Relaxed structures from a DFT study of Ni on Mo's site at the ⟨100⟩ edge dislocation in Mo (Im-3m)

They can include metastable forms and reference structures, such as a clean host or a free molecule. Learned potentials proposed many of the starting structures, and made any amorphous part.

The defect in the dipole's cell (Mo587Ni), relaxed in PBEsol with the first 370 atoms held:
588
Lattice="33.1361 0 0 0.0801 30.9729 2.2131 0 0 8.8525" pbc="T T T"
Mo 2.434 0.115 2.214
Mo 5.752 0.269 2.214
Mo 12.323 0.321 2.215
Mo 9.05 0.395 2.215
Mo 0.67 2.172 2.214
Mo 3.99 2.324 2.214
Mo 14.122 2.3 2.215
Mo 7.349 2.524 2.214
Mo 10.694 2.629 2.215
Mo 19.206 4.133 2.215
Mo 28.83 4.128 2.214
Mo 15.973 4.303 2.215
Mo 32.056 4.253 2.214
Mo 2.166 4.386 2.214
Mo 5.458 4.538 2.214
Mo 12.685 4.525 2.216
Mo 8.857 4.796 2.215
Mo 24.039 6.228 2.215
Mo 20.884 6.273 2.215
Mo 27.196 6.273 2.215
Mo 17.724 6.394 2.215
Mo 30.359 6.372 2.214
Mo 0.39 6.494 2.215
Mo 3.573 6.622 2.215
Mo 11.289 6.626 2.218
Mo 14.548 6.554 2.215
Mo 6.757 6.777 2.215
Mo 19.416 8.543 2.215
Mo 22.511 8.459 2.215
Mo 25.614 8.457 2.215
Mo 28.721 8.528 2.214
Mo 31.82 8.642 2.214
Mo 16.344 8.687 2.215
Mo 1.76 8.773 2.214
Mo 13.34 8.846 2.216
Mo 4.787 8.926 2.214
Mo 7.712 9.121 2.216
Mo 10.466 9.086 2.216
Mo 21.018 10.728 2.215
Mo 24.078 10.677 2.214
Mo 27.144 10.715 2.214
Mo 30.202 10.817 2.214
Mo 17.98 10.856 2.215
Mo 0.104 10.951 2.214
Mo 14.979 11.032 2.215
Mo 3.113 11.105 2.214
Mo 12.019 11.245 2.215
Mo 6.087 11.284 2.215
Mo 9.059 11.44 2.216
Mo 22.566 12.93 2.214
Mo 25.606 12.921 2.214
Mo 19.54 13.039 2.215
Mo 28.644 13.005 2.214
Mo 31.664 13.139 2.214
Mo 16.539 13.212 2.215
Mo 1.531 13.295 2.214
Mo 13.554 13.409 2.215
Mo 4.524 13.46 2.214
Mo 7.526 13.598 2.215
Mo 10.556 13.59 2.215
Mo 30.127 15.33 2.214
Mo 18.055 15.391 2.215
Mo 33.128 15.487 2.214
Mo 2.993 15.645 2.214
Mo 15.066 15.583 2.214
Mo 6.005 15.781 2.215
Mo 9.036 15.83 2.215
Mo 12.066 15.757 2.214
Mo 1.456 17.835 2.215
Mo 13.58 17.935 2.214
Mo 4.477 17.969 2.215
Mo 10.555 18.044 2.214
Mo 7.514 18.054 2.215
Mo 2.918 20.157 2.215
Mo 12.102 20.246 2.214
Mo 5.977 20.26 2.215
Mo 9.043 20.297 2.214
Mo 4.4 22.446 2.214
Mo 7.506 22.517 2.214
Mo 10.61 22.515 2.213
Mo 2.761 24.602 2.214
Mo 5.925 24.702 2.214
Mo 9.081 24.747 2.214
Mo 12.236 24.702 2.214
Mo 4.29 26.847 2.214
Mo 7.504 26.938 2.214
Mo 10.705 26.945 2.214
Mo 2.599 28.945 2.214
Mo 5.874 29.08 2.214
Mo 12.366 29.101 2.214
Mo 9.124 29.161 2.214
Mo 0.778 0.038 4.427
Mo 4.091 0.192 4.427
Mo 13.983 0.196 4.428
Mo 7.407 0.346 4.428
Mo 10.68 0.395 4.428
Mo 32.161 2.1 4.427
Mo 2.322 2.247 4.427
Mo 15.801 2.174 4.428
Mo 5.661 2.414 4.427
Mo 12.339 2.514 4.428
Mo 9 2.595 4.428
Mo 17.583 4.215 4.428
Mo 30.44 4.188 4.428
Mo 0.538 4.319 4.428
Mo 14.342 4.405 4.428
Mo 3.791 4.456 4.427
Mo 7.144 4.661 4.428
Mo 10.455 4.899 4.429
Mo 22.459 6.238 4.428
Mo 25.615 6.241 4.428
Mo 19.301 6.326 4.428
Mo 28.774 6.317 4.427
Mo 31.938 6.432 4.428
Mo 16.128 6.475 4.428
Mo 1.97 6.557 4.427
Mo 12.932 6.615 4.43
Mo 5.148 6.69 4.428
Mo 8.415 6.878 4.427
Mo 24.06 8.447 4.428
Mo 20.96 8.493 4.428
Mo 27.167 8.486 4.428
Mo 17.872 8.609 4.428
Mo 30.271 8.582 4.427
Mo 0.225 8.705 4.427
Mo 3.281 8.844 4.428
Mo 14.824 8.769 4.429
Mo 11.86 8.926 4.429
Mo 6.259 9.002 4.428
Mo 9.098 9.301 4.43
Mo 22.546 10.692 4.428
Mo 25.611 10.685 4.427
Mo 19.496 10.786 4.428
Mo 28.675 10.76 4.427
Mo 16.474 10.94 4.428
Mo 31.725 10.88 4.427
Mo 1.613 11.026 4.427
Mo 13.495 11.123 4.428
Mo 4.602 11.191 4.428
Mo 7.555 11.398 4.428
Mo 10.557 11.389 4.429
Mo 24.086 12.912 4.427
Mo 21.05 12.973 4.428
Mo 27.127 12.953 4.427
Mo 18.036 13.118 4.428
Mo 30.156 13.068 4.427
Mo 0.031 13.216 4.427
Mo 15.046 13.31 4.428
Mo 3.028 13.378 4.427
Mo 6.022 13.54 4.428
Mo 12.062 13.508 4.428
Mo 9.043 13.622 4.428
Mo 31.628 15.407 4.428
Mo 16.56 15.487 4.427
Mo 1.492 15.567 4.427
Mo 4.498 15.715 4.428
Mo 13.567 15.676 4.427
Mo 7.518 15.821 4.428
Mo 10.553 15.811 4.428
Mo 33.089 17.759 4.428
Mo 2.965 17.906 4.428
Mo 15.084 17.856 4.427
Mo 5.994 18.022 4.428
Mo 12.071 18.002 4.427
Mo 9.035 18.062 4.428
Mo 1.396 20.094 4.428
Mo 4.446 20.214 4.428
Mo 13.624 20.189 4.427
Mo 7.51 20.289 4.427
Mo 10.575 20.283 4.427
Mo 2.85 22.392 4.428
Mo 5.954 22.488 4.427
Mo 9.06 22.527 4.427
Mo 12.161 22.481 4.427
Mo 4.346 24.657 4.427
Mo 7.506 24.734 4.427
Mo 10.661 24.736 4.427
Mo 2.68 26.786 4.427
Mo 5.898 26.898 4.427
Mo 12.31 26.905 4.427
Mo 9.107 26.956 4.427
Mo 4.24 29.016 4.427
Mo 14.005 29.014 4.428
Mo 7.503 29.132 4.427
Mo 10.745 29.151 4.428
Mo 2.434 0.115 6.641
Mo 5.753 0.269 6.64
Mo 12.323 0.321 6.641
Mo 9.05 0.395 6.641
Mo 0.67 2.172 6.641
Mo 3.99 2.324 6.64
Mo 14.122 2.3 6.641
Mo 7.349 2.524 6.641
Mo 10.694 2.629 6.641
Mo 19.206 4.133 6.641
Mo 28.83 4.128 6.641
Mo 15.973 4.303 6.641
Mo 32.056 4.253 6.641
Mo 2.166 4.386 6.641
Mo 5.458 4.538 6.64
Mo 12.685 4.525 6.642
Mo 8.857 4.797 6.641
Mo 24.039 6.228 6.641
Mo 20.884 6.273 6.641
Mo 27.196 6.273 6.641
Mo 17.724 6.394 6.641
Mo 30.359 6.372 6.64
Mo 0.39 6.494 6.641
Mo 3.573 6.622 6.641
Mo 11.289 6.626 6.643
Mo 14.548 6.554 6.642
Mo 6.757 6.777 6.641
Mo 19.416 8.543 6.641
Mo 22.511 8.459 6.641
Mo 25.614 8.457 6.641
Mo 28.721 8.528 6.641
Mo 31.82 8.642 6.64
Mo 16.344 8.687 6.642
Mo 1.76 8.773 6.64
Mo 13.34 8.846 6.643
Mo 4.787 8.926 6.641
Mo 7.712 9.121 6.642
Mo 10.466 9.086 6.643
Mo 21.018 10.728 6.641
Mo 24.078 10.677 6.641
Mo 27.144 10.715 6.64
Mo 30.202 10.817 6.64
Mo 17.98 10.856 6.641
Mo 0.104 10.951 6.64
Mo 14.979 11.032 6.641
Mo 3.113 11.105 6.64
Mo 12.019 11.245 6.641
Mo 6.087 11.284 6.641
Mo 9.059 11.44 6.642
Mo 22.566 12.93 6.641
Mo 25.606 12.921 6.64
Mo 19.54 13.039 6.641
Mo 28.644 13.005 6.64
Mo 31.664 13.139 6.64
Mo 16.539 13.212 6.641
Mo 1.531 13.295 6.64
Mo 13.554 13.409 6.641
Mo 4.524 13.46 6.64
Mo 7.526 13.598 6.641
Mo 10.556 13.59 6.641
Mo 30.127 15.33 6.64
Mo 18.055 15.391 6.641
Mo 33.128 15.487 6.64
Mo 2.993 15.645 6.641
Mo 15.066 15.583 6.64
Mo 6.005 15.781 6.641
Mo 9.036 15.83 6.641
Mo 12.066 15.757 6.641
Mo 1.456 17.835 6.641
Mo 13.58 17.935 6.64
Mo 4.477 17.969 6.641
Mo 10.555 18.044 6.64
Mo 7.514 18.054 6.641
Mo 2.918 20.157 6.641
Mo 12.102 20.246 6.64
Mo 5.977 20.26 6.641
Mo 9.043 20.297 6.64
Mo 4.4 22.446 6.641
Mo 7.506 22.517 6.64
Mo 10.61 22.515 6.64
Mo 2.761 24.602 6.641
Mo 5.925 24.702 6.64
Mo 9.081 24.747 6.64
Mo 12.236 24.702 6.64
Mo 4.29 26.847 6.64
Mo 7.504 26.938 6.64
Mo 10.705 26.945 6.64
Mo 2.599 28.945 6.64
Mo 5.874 29.08 6.64
Mo 12.366 29.101 6.641
Mo 9.124 29.161 6.64
Mo 0.778 0.038 8.854
Mo 4.091 0.192 8.854
Mo 13.983 0.196 8.854
Mo 7.407 0.346 8.854
Mo 10.68 0.395 8.855
Mo 32.161 2.1 8.854
Mo 2.322 2.247 8.854
Mo 15.801 2.174 8.855
Mo 5.661 2.414 8.854
Mo 12.339 2.514 8.855
Mo 9 2.595 8.855
Mo 17.583 4.215 8.854
Mo 30.44 4.188 8.854
Mo 0.538 4.319 8.854
Mo 14.341 4.405 8.855
Mo 3.791 4.456 8.854
Mo 7.144 4.661 8.855
Mo 10.456 4.897 8.856
Mo 22.459 6.238 8.855
Mo 25.615 6.241 8.855
Mo 19.301 6.326 8.855
Mo 28.774 6.317 8.854
Mo 31.938 6.432 8.855
Mo 16.128 6.475 8.855
Mo 1.97 6.557 8.854
Mo 12.932 6.615 8.857
Mo 5.148 6.69 8.855
Mo 8.415 6.878 8.854
Mo 24.06 8.447 8.855
Mo 20.96 8.493 8.855
Mo 27.167 8.486 8.854
Mo 17.872 8.609 8.855
Mo 30.271 8.582 8.854
Mo 0.225 8.705 8.854
Mo 3.281 8.844 8.854
Mo 14.824 8.769 8.856
Mo 11.86 8.926 8.856
Mo 6.259 9.002 8.855
Mo 9.098 9.301 8.856
Mo 22.546 10.692 8.854
Mo 25.611 10.685 8.854
Mo 19.496 10.786 8.855
Mo 28.675 10.76 8.854
Mo 16.474 10.94 8.855
Mo 31.725 10.88 8.854
Mo 1.613 11.026 8.854
Mo 13.495 11.123 8.855
Mo 4.602 11.192 8.854
Mo 7.555 11.398 8.854
Mo 10.557 11.389 8.855
Mo 24.086 12.912 8.854
Mo 21.05 12.973 8.854
Mo 27.127 12.953 8.854
Mo 18.036 13.118 8.855
Mo 30.156 13.068 8.854
Mo 0.031 13.216 8.854
Mo 15.046 13.31 8.855
Mo 3.028 13.378 8.854
Mo 6.022 13.54 8.855
Mo 12.062 13.508 8.855
Mo 9.043 13.622 8.855
Mo 31.628 15.407 8.854
Mo 16.56 15.487 8.854
Mo 1.492 15.567 8.854
Mo 4.498 15.715 8.855
Mo 13.567 15.676 8.854
Mo 7.518 15.821 8.855
Mo 10.553 15.811 8.854
Mo 33.089 17.759 8.855
Mo 2.965 17.906 8.854
Mo 15.084 17.856 8.854
Mo 5.994 18.022 8.855
Mo 12.071 18.002 8.854
Mo 9.035 18.062 8.854
Mo 1.396 20.094 8.855
Mo 4.446 20.214 8.854
Mo 13.624 20.189 8.854
Mo 7.51 20.289 8.854
Mo 10.575 20.283 8.854
Mo 2.85 22.392 8.854
Mo 5.954 22.488 8.854
Mo 9.06 22.527 8.854
Mo 12.161 22.481 8.854
Mo 4.346 24.657 8.854
Mo 7.506 24.734 8.854
Mo 10.661 24.736 8.853
Mo 2.68 26.786 8.854
Mo 5.898 26.898 8.854
Mo 12.31 26.905 8.854
Mo 9.107 26.956 8.854
Mo 4.24 29.016 8.854
Mo 14.005 29.014 8.854
Mo 7.503 29.132 8.854
Mo 10.745 29.151 8.854
Mo 15.675 0.06 2.215
Mo 24.003 1.819 2.215
Mo 20.755 1.893 2.214
Mo 27.248 1.884 2.215
Mo 30.518 2.024 2.214
Mo 17.466 2.066 2.215
Mo 22.42 4.035 2.215
Mo 25.621 4.035 2.215
Mo 24.086 15.144 2.213
Mo 21.058 15.22 2.21
Mo 27.115 15.197 2.209
Mo 22.572 17.389 2.208
Mo 25.594 17.38 2.21
Mo 28.595 17.513 2.211
Mo 19.572 17.559 2.212
Mo 31.589 17.678 2.214
Mo 16.582 17.762 2.213
Mo 24.074 19.546 2.202
Mo 21.108 19.702 2.211
Mo 27.04 19.679 2.219
Mo 18.147 19.935 2.211
Mo 30.006 19.867 2.213
Mo 33.014 20.024 2.216
Mo 15.143 20.119 2.214
Mo 22.689 21.824 2.193
Mo 25.425 21.821 2.215
Mo 28.325 22.049 2.217
Mo 19.808 22.105 2.213
Mo 31.352 22.2 2.214
Mo 1.298 22.333 2.215
Mo 16.787 22.285 2.213
Mo 13.71 22.432 2.214
Mo 21.856 24.221 2.169
Mo 26.265 24.19 2.153
Mo 29.531 24.344 2.214
Mo 18.595 24.409 2.215
Mo 32.719 24.478 2.215
Mo 15.409 24.578 2.214
Mo 24.036 26.156 2.193
Mo 20.512 26.417 2.221
Mo 27.634 26.401 2.215
Mo 30.937 26.58 2.215
Mo 1.057 26.72 2.214
Mo 17.181 26.662 2.217
Mo 13.927 26.84 2.214
Mo 22.402 28.412 2.224
Mo 25.725 28.409 2.208
Mo 29.108 28.632 2.215
Mo 19.023 28.674 2.215
Mo 32.437 28.797 2.214
Mo 15.663 28.904 2.216
Mo 24.071 30.585 2.215
Mo 20.788 30.692 2.218
Mo 27.353 30.682 2.213
Mo 17.441 30.912 2.216
Mo 30.674 30.851 2.215
Mo 22.381 1.838 4.429
Mo 25.622 1.835 4.428
Mo 19.113 1.972 4.425
Mo 28.878 1.951 4.426
Mo 24.018 4.021 4.428
Mo 20.812 4.076 4.428
Mo 27.223 4.072 4.427
Mo 22.569 15.165 4.427
Mo 25.603 15.154 4.427
Mo 19.554 15.295 4.428
Mo 28.624 15.257 4.427
Mo 24.082 17.357 4.427
Mo 27.1 17.429 4.427
Mo 21.063 17.457 4.427
Mo 30.092 17.597 4.428
Mo 18.078 17.662 4.427
Mo 22.576 19.567 4.426
Mo 25.569 19.565 4.427
Mo 19.636 19.839 4.427
Mo 28.518 19.783 4.428
Mo 31.506 19.948 4.428
Mo 16.65 20.032 4.427
Mo 24.028 21.684 4.426
Mo 21.276 22.005 4.425
Mo 26.85 21.971 4.427
Mo 29.826 22.129 4.428
Mo 18.306 22.191 4.426
Mo 32.887 22.27 4.428
Mo 15.254 22.366 4.427
Mo 24.65 24.136 4.426
Mo 20.212 24.311 4.425
Mo 27.906 24.277 4.428
Mo 31.121 24.416 4.428
Mo 1.173 24.542 4.427
Mo 17.016 24.496 4.427
Mo 13.827 24.649 4.427
Mo 22.442 26.191 4.428
Mo 25.921 26.299 4.427
Mo 29.297 26.503 4.428
Mo 18.842 26.557 4.427
Mo 32.572 26.652 4.428
Mo 15.552 26.755 4.427
Mo 24.077 28.366 4.427
Mo 20.747 28.514 4.427
Mo 27.43 28.533 4.428
Mo 30.781 28.717 4.428
Mo 17.337 28.792 4.428
Mo 0.953 28.872 4.427
Mo 22.437 30.615 4.427
Mo 25.707 30.609 4.428
Mo 19.126 30.794 4.427
Mo 29.015 30.766 4.428
Mo 32.335 30.932 4.427
Mo 15.675 0.059 6.641
Mo 24.003 1.819 6.641
Mo 20.754 1.894 6.641
Mo 27.247 1.885 6.641
Mo 30.516 2.022 6.641
Mo 17.466 2.065 6.641
Mo 22.419 4.036 6.641
Mo 25.621 4.035 6.641
Mo 24.086 15.144 6.641
Mo 21.058 15.22 6.644
Mo 27.116 15.197 6.644
Mo 22.572 17.39 6.646
Mo 25.594 17.38 6.644
Mo 28.595 17.513 6.644
Mo 19.571 17.559 6.642
Mo 31.59 17.678 6.641
Mo 16.582 17.762 6.641
Mo 21.108 19.703 6.641
Mo 27.04 19.678 6.636
Mo 18.147 19.935 6.642
Mo 30.006 19.867 6.643
Mo 33.014 20.024 6.641
Mo 15.143 20.119 6.64
Mo 25.425 21.821 6.639
Mo 28.325 22.049 6.638
Mo 19.808 22.106 6.638
Mo 31.352 22.2 6.641
Mo 1.298 22.333 6.64
Mo 16.787 22.285 6.64
Mo 13.71 22.432 6.64
Mo 29.53 24.344 6.641
Mo 18.595 24.409 6.638
Mo 32.719 24.479 6.639
Mo 15.41 24.578 6.64
Mo 20.511 26.416 6.633
Mo 27.634 26.401 6.641
Mo 30.937 26.58 6.64
Mo 1.057 26.72 6.64
Mo 17.181 26.663 6.638
Mo 13.927 26.84 6.641
Mo 22.402 28.412 6.63
Mo 25.725 28.409 6.648
Mo 29.108 28.631 6.641
Mo 19.022 28.675 6.639
Mo 32.437 28.797 6.64
Mo 15.663 28.904 6.64
Mo 24.071 30.585 6.64
Mo 20.788 30.693 6.636
Mo 27.354 30.682 6.642
Mo 17.441 30.911 6.639
Mo 30.674 30.851 6.64
Mo 24.074 19.545 6.651
Mo 22.689 21.823 6.657
Mo 21.859 24.222 6.682
Mo 26.266 24.19 6.701
Mo 24.041 26.156 6.662
Mo 22.38 1.838 8.852
Mo 25.622 1.835 8.853
Mo 19.113 1.972 8.855
Mo 28.878 1.951 8.855
Mo 24.018 4.021 8.854
Mo 20.813 4.077 8.854
Mo 27.223 4.072 8.855
Mo 22.57 15.169 8.854
Mo 25.603 15.158 8.853
Mo 19.555 15.295 8.854
Mo 28.623 15.256 8.853
Mo 24.082 17.363 8.853
Mo 27.093 17.448 8.853
Mo 21.072 17.475 8.853
Mo 30.09 17.595 8.854
Mo 18.079 17.659 8.853
Mo 25.525 19.644 8.853
Mo 22.625 19.658 8.852
Mo 19.639 19.829 8.853
Mo 28.511 19.78 8.853
Mo 31.504 19.949 8.854
Mo 16.652 20.034 8.853
Mo 26.838 21.936 8.853
Mo 21.311 21.969 8.851
Mo 29.832 22.121 8.854
Mo 18.315 22.192 8.852
Mo 32.891 22.269 8.854
Mo 15.255 22.365 8.853
Mo 24.081 22.406 8.853
Mo 20.187 24.297 8.853
Mo 27.978 24.258 8.854
Mo 31.14 24.411 8.854
Mo 1.177 24.542 8.853
Mo 17.009 24.496 8.853
Mo 13.826 24.648 8.853
Ni 24.086 24.741 8.854
Mo 22.148 26.303 8.852
Mo 26.017 26.281 8.854
Mo 29.316 26.504 8.854
Mo 18.83 26.558 8.853
Mo 32.573 26.652 8.854
Mo 15.551 26.757 8.854
Mo 24.063 28.368 8.854
Mo 27.444 28.533 8.854
Mo 20.696 28.553 8.853
Mo 30.783 28.721 8.854
Mo 17.333 28.795 8.854
Mo 0.954 28.872 8.854
Mo 22.438 30.61 8.854
Mo 25.707 30.607 8.854
Mo 19.12 30.802 8.854
Mo 29.014 30.77 8.854
Mo 32.335 30.931 8.854
